Calculated properties

compound  space group  functional  remark  energy of mixing from Ti2MoPt and Ta2MoPt in the P4/mmm structure [meV/atom]
Ta3TiMo2Pt2  No. 107  PBEsol  doubtful: the cell and its end members may not have kept one structure  -13.79